| crystal | symmetry | method | intensity reflection coefficient at 450 nm [%] | intensity reflection coefficient at 550 nm [%] | intensity reflection coefficient at 633 nm [%] | intensity reflection coefficient at 650 nm [%] |
|---|---|---|---|---|---|---|
| titanium(II) sulfide (TiS) | Pnma | r2SCAN meta-GGA | 47 | 49 | 49 | 49 |
| La3AlO | Pm-3m | r2SCAN+rVV10 | 63 | 59 | 67 | 67 |
| Pd$_4$NiCo | Cmmm | r2SCAN meta-GGA | 64 | 69 | 70 | 70 |
| Al$_2$Cu$_9$Zr$_3$ | Immm | r2SCAN meta-GGA | 49 | 54 | 58 | 59 |
| Ba2Ni2Sn2N | C2/m | r2SCAN meta-GGA | 41 | 43 | 45 | 45 |
| InY$_6$Te$_5$ | C2/m | r2SCAN+rVV10 | 26 | 36 | 37 | 37 |
| Co3TeO8 | R-3m | r2SCAN+U+rVV10 | 23 | 18 | 18 | 17 |
| GaNi$_2$Y$_6$ | Immm | r2SCAN meta-GGA | 50 | 53 | 57 | 58 |